Task: estimate the PET-MAD-S 1.6 (machine-learned potential) result for LiTiZnGa [#47].
Answer: bulk modulus B 81 GPa

Q: What does PET-OMAD-S+D3(BJ) (machine-learned potential) give for Li2MgHfSe4 [#10]?
A: The bulk modulus B is 51 GPa.

Task: estimate the SevenNet-0 (machine-learned potential) result for BaSr2Ca3Mg6 [C2/m].
Answer: bulk modulus B 20 GPa

Q: What does PET-MAD-S 1.6 (machine-learned potential) give for WMoCSi [#25]?
A: The bulk modulus B is 261 GPa.

Task: estimate the SevenNet-l3i5 (machine-learned potential) result for In3As2S [#164].
Answer: bulk modulus B 54 GPa

Q: What does MACE-MPA-0 (machine-learned potential) give for TaAg2Cu3 [P4mm]?
A: The bulk modulus B is 114 GPa.

Task: estimate the GFN1-xTB (tight binding) result for HfSi4C5 [#156] (remark: doubtful: the cell is unstable against strain in DFT).
Answer: bulk modulus B 170 GPa

Q: What does HSE06 give for Ir2InPb [P4/mmm]?
A: The bulk modulus B is 176 GPa.

Q: What does GGA-PBEsol give for SnGeSi2O8 [#12]?
A: The bulk modulus B is 251 GPa.

Q: What does GGA-PBEsol give for RbK3Na4S4 [#107]?
A: The bulk modulus B is 25 GPa.

Task: estimate the HSE06 result for CaAlInO4 [#11].
Answer: bulk modulus B 125 GPa

Task: estimate the rVV10 result for Zr3Se5Te [#156].
Answer: bulk modulus B 34 GPa

Task: estimate the HSE06 result for GaAl2BN4 [Pm].
Answer: bulk modulus B 234 GPa

Task: estimate the r²SCAN result for Pd2AlIn3 [Pn-3m].
Answer: bulk modulus B 96 GPa

Q: What does GGA-PBEsol give for La3Mg2Ga [#164]?
A: The bulk modulus B is 42 GPa.

Task: estimate the PET-OMAD-S (machine-learned potential) result for Ag2Pd3Sn2 [#160].
Answer: bulk modulus B 118 GPa

Task: estimate the MACE-MPA-0+D3(BJ) (machine-learned potential) result for Ga2Al2Te5Se [#8].
Answer: bulk modulus B 33 GPa

Q: What does GGA-PBEsol give for Ta4NbCN4 [#156]?
A: The bulk modulus B is 345 GPa.

Q: What does GGA-PBEsol give for Si3GeS4Se4 [#1]?
A: The bulk modulus B is 23 GPa.

Task: estimate the PET-OMAD-S (machine-learned potential) result for BaCaAlAu2 [#119].
Answer: bulk modulus B 52 GPa

Task: estimate the MACE-MPA-0 (machine-learned potential) result for PtCo2Al [#119].
Answer: bulk modulus B 198 GPa

Task: estimate the MACE-MPA-0 (machine-learned potential) result for HfPtGa [#194].
Answer: bulk modulus B 156 GPa

Task: estimate the HSE06 result for AgYAl [P63/mmc].
Answer: bulk modulus B 75 GPa

Task: estimate the MACE-MPA-0 (machine-learned potential) result for CsTaTeO6 [#149].
Answer: bulk modulus B 42 GPa

Task: estimate the HISS result for Cs3RbAu2HCl [#6].
Answer: bulk modulus B 10 GPa

Task: estimate the EAM (force field) result for AgAl7 [#123].
Answer: bulk modulus B 87 GPa

Q: What does MACE-MPA-0 (machine-learned potential) give for Ga3AlP3N [#6]?
A: The bulk modulus B is 80 GPa.

Q: What does MACE-MPA-0 (machine-learned potential) give for CuHg2AlTeS3 [#1]?
A: The bulk modulus B is 46 GPa.

Task: estimate the vdW-DF2 result for In2CdF4 [#139].
Answer: bulk modulus B 20 GPa

Task: estimate the PET-OMat-S (machine-learned potential) result for HgAlPSe [#160].
Answer: bulk modulus B 60 GPa

Task: estimate the SevenNet-l3i5+D3(BJ) (machine-learned potential) result for ZnCdAl2I8 [#1].
Answer: bulk modulus B 10 GPa

Task: estimate the GGA-PBEsol result for MgZn5Se4Te2 [#157].
Answer: bulk modulus B 56 GPa